First-principles data

With MACE-MPA-0 (machine-learned potential), we obtain for Li3Cu2Cl5 in #12 a formation energy from the elements of -1.31 eV atom⁻¹.